First-principles data

We ran RPBE on Sb substituting for Si at the coincidence interface of Si-terminated NiSi2(111) with Ta-terminated WC-type TaN(0001) (one solute atom per 0.88 nm², matched at 7:12 surface cells, rotated by 10.9°, TaN strained by -1% and -1%) (remark: not checked against measurements; an idealized interface, with no sites tried inside the TaN) and found that its segregation energy from a substitutional site in bulk NiSi2 (negative if bound) (most stable site) is -0.85 eV.

When Al substituting for Si at the coincidence interface of Si-terminated NiSi2(111) with Ti-terminated TiN(111) (substituting for Si 2.6 Å from the interface plane, one solute atom per 0.88 nm², matched at 7:12 surface cells, rotated by 10.9°, TiN strained by -2.8% and -2.8%) is calculated with DFT (r2SCAN) (remark: not checked against measurements; an idealized interface, with no sites tried inside the TiN), the segregation energy from a substitutional site in bulk NiSi2 (negative if bound) is 0.24 eV.

When a Cu_Ni substitutional defect at the Σ5 (310)[001] symmetric tilt GB in NiSi2 (fluorite) (solute on the Ni site 0.2 Å away from the interface plane, boundary area of 0.92 nm² per solute atom) is calculated with DFT (r2SCAN) (remark: not checked against measurements), the segregation energy from a substitutional site in bulk NiSi2 (negative if bound) is -1.45 eV.

We ran DFT (r2SCAN) on Sb substituting for Si at the coincidence interface of Si-terminated NiSi2(111) with Si-terminated 3C-SiC(111) (substituting for Si 2.6 Å from the interface plane, one solute atom per 1.13 nm², matched at 9:13 surface cells, rotated by 13.9°, SiC strained by 2.9% and 2.9%) (remark: not checked against measurements; an idealized interface, with no sites tried inside the SiC) and found that its segregation energy from a substitutional site in bulk NiSi2 (negative if bound) is 0.00 eV.

We ran DFT (r2SCAN) on B_Si at the coincidence-site-lattice interface between Si-terminated NiSi2(111) and O-terminated α-quartz SiO2(0001) (solute on an Si site 2.2 Å from the interface, one per 0.88 nm², 7:4 cell match, 19.1° rotation, SiO2 strain 2.4% and 2.4%) (remark: not checked against measurements; an idealized interface, with no sites tried inside the SiO2; the partner has distorted) and found that its segregation energy from a substitutional site in bulk NiSi2 (negative if bound) is -0.31 eV.